First-principles data

a two-atom system of uncharged Sb and Re in free space (lowest-energy state found, classical scattering from the repulsive branch, Re incident on Sb at rest, as a function of laboratory energy) was studied in scalar-relativistic r²SCAN (remark: not checked against measurements), where its nuclear stopping cross section (at 253 eV) equals 687 eV Å², its nuclear stopping cross section (at 759 eV) equals 1330 eV Å², its nuclear stopping cross section (at 2529 eV) equals 2550 eV Å² and its nuclear stopping cross section (at 7588 eV) equals 4320 eV Å².
Within transition-state theory on optB88-vdW//r²SCAN+rVV10, tricarbonyl(trimethylenemethane)ruthenium adsorbed on a full inhibitor layer of butyltrihydroxysilane (bound by Si(nBu)(OH)3 → SiC4H11O3* + H*; 2.8 per nm²), less one molecule per cell, on methylated amorphous SiO2 (a model of SiOCH), with 2.8 Si-CH3 and 1.4 OH per nm² (1.45 nm² cell) (remark: not checked against measurements; one patch of a glass that a learned potential made; the slab may have a lower form; with estimated vibrations) is found to have a Arrhenius activation energy of molecular desorption (250 °C) of 0.88 eV, a log10 of the rate constant of molecular desorption in s⁻¹ (150 °C) of 7.0, a log10 of the rate constant of molecular desorption in s⁻¹ (250 °C) of 9.0 and a log10 of the rate constant of molecular desorption in s⁻¹ (350 °C) of 10.4.